Calculated properties

Compound  Space group  System  Theory  Calculated band gap [eV]
RbTlIn2Cl4  No. 10  -  HSE12  2.9
CaSiF6  R-3  +2% uniaxial strain along [0001]  WC  7.7